First-principles data

Calculations on tetragonal VLi$_2$RbO$_4$ (I$\bar{4}$2m) with MS2 yield an average electron effective mass of 3.99 m_0. With AM05, we obtain for Sr2SiO4 (I4/mmm) an average electron effective mass of 0.53 m_0. Calculations on monoclinic HfIn$_2$Br$_2$I$_4$ (C2/m) with DFT-r2SCAN yield an average electron effective mass of 1.10 m_0. With DFT-PBEsol, we obtain for In5P3S3 (Pmm2) an average electron effective mass of 0.11 m_0. With r2SCAN+SOC, we obtain for cubic TiCu$_3$LiSe$_4$ (P$\bar{4}$3m) an average electron effective mass of 1.47 m_0. With DFT-HSE06, we obtain for monoclinic ordered AlSi$_{0.75}$Ge$_{0.25}$P (Cm) an average electron effective mass of 0.31 m_0. Calculations on monoclinic As$_4$O$_2$S$_2$TeSe (Cm) with DFT-PBEsol yield an average electron effective mass of 0.32 m_0. With DFT-PBEsol, we obtain for cubic RuTaLiGe (F$\bar{4}$3m) an average electron effective mass of 0.37 m_0. Calculations on orthorhombic InLuCsF$_7$ (Amm2) with DFT-PBEsol yield an average electron effective mass of 0.59 m_0. Calculations on tetragonal TiSiO$_4$ (titanium orthosilicate) (I$\bar{4}$) with rSCAN (remark: doubtful) yield an average electron effective mass of 3.96 m_0. Calculations on cubic YBiF$_6$ (Fm$\bar{3}$m) with DFT (LDA) (remark: doubtful) yield an average electron effective mass of 0.90 m_0. With DFT-r2SCAN, we obtain for tetragonal B$_7$N$_5$P$_2$ (I$\bar{4}$m2) an average electron effective mass of 0.89 m_0. With DFT (LDA), we obtain for tetragonal Mg$_3$GeSe$_4$ (I$\bar{4}$2m) an average electron effective mass of 0.53 m_0. Calculations on CsRbLi4F6 (Cmmm) with PBEsol+D3(BJ) yield an average electron effective mass of 0.55 m_0. With DFT-r2SCAN, we obtain for monoclinic LiHBrI (Pm) an average electron effective mass of 0.37 m_0. Calculations on orthorhombic BiSbF$_6$ (Amm2) with DFT-PBEsol yield an average electron effective mass of 0.95 m_0. Calculations on tetragonal Hf$_2$SrPb$_2$O$_7$ (I4/mmm) with DFT-r2SCAN yield an average electron effective mass of 0.63 m_0. Calculations on monoclinic AcK$_2$SbS$_4$ (P2/m) with DFT-PBEsol (remark: doubtful) yield an average electron effective mass of 0.35 m_0. With HISS, we obtain for hexagonal InBr$_2$I (P6$_3$/mmc) an average electron effective mass of 0.67 m_0. Calculations on monoclinic In$_2$TlNaCl$_4$ (P2/m) with DFT (LDA) yield an average electron effective mass of 0.48 m_0. Calculations on LiNaNb2O6 (Pmm2) with DFT-PBEsol yield an average electron effective mass of 0.46 m_0. With optPBE-vdW, we obtain for hexagonal InKO$_2$ (P6$_3$/mmc) an average electron effective mass of 0.31 m_0. Calculations on monoclinic ordered LiGaSe$_{0.5}$S$_{1.5}$ (C2) with DFT-r2SCAN yield an average electron effective mass of 0.35 m_0. Calculations on MgGa2SnO6 (P-3m1) with SOGGA11 yield an average electron effective mass of 0.38 m_0. Calculations on monoclinic ZnMgCdS$_3$ (Cc) with DFT-PBEsol yield an average electron effective mass of 0.19 m_0. Calculations on Ba2HgSOBr2 (Cm) with HISS+SOC yield an average electron effective mass of 0.56 m_0. With DFT-PBEsol, we obtain for tetragonal ordered Sr$_{0.8}$Ba$_{0.2}$S (I4/mmm) an average electron effective mass of 0.43 m_0. With HSEsol, we obtain for half-Heusler CdNaAs (remark: doubtful: the gap is so narrow that the bands may be inverted) an average electron effective mass of 0.02 m_0. With rev-vdW-DF2, we obtain for orthorhombic CuKS (Pnma) an average electron effective mass of 0.55 m_0. With r2SCAN+rVV10, we obtain for monoclinic Pb$_2$SrO$_2$Cl$_2$ (C2/m) an average electron effective mass of 0.57 m_0. Calculations on rhombohedral ordered RhBiSe$_{0.25}$S$_{0.75}$ (R3) with DFT-r2SCAN yield an average electron effective mass of 0.47 m_0. With DFT-PBEsol, we obtain for monoclinic ZrCu$_2$Na$_2$O$_4$ (C2/m) an average electron effective mass of 0.61 m_0.